We ran DD-PBE0 on HSE06 geometries on an aluminum vacancy (V_Al) in wurtzite aluminum nitride in P63mc, hexagonal (charge 0, spin 3/2, about C3v symmetry, nucleus: Al with 4 N at 1.86 to 1.89 Å, 1.86 Å from the atom with the most spin, mean of 6 alike) (remark: the isotropic part lacks core polarization) and found that its isotropic hyperfine parameter a for ²⁷Al is -8.31 MHz and its b(²⁷Al) = (A_∥ − A_iso)/2 is 0.39 MHz. When a defect pair of a nitrogen-on-oxygen substitution and a carbon-on-aluminum substitution (N_O–C_Al) in α-aluminum oxide (charge -1, spin 1/2, about C1 symmetry, nucleus: Al with 5 O at 1.76 to 2.08 Å and 1 N at 1.99 Å, 2.96 Å from the atom with the most spin) is calculated with HSE06 (remark: this charge is never the stable one; the isotropic part lacks core polarization), the isotropic hyperfine parameter a for ²⁷Al is 66.9 MHz and the b(²⁷Al) = (A_∥ − A_iso)/2 is 3.83 MHz.